First-principles data

Interstitial Ge in V2AlC (space group P63/mmc) was studied in RPBE on r2SCAN geometries (remark: not checked against measurements), where its solution energy of Ge relative to bulk Ge equals 3.45 eV.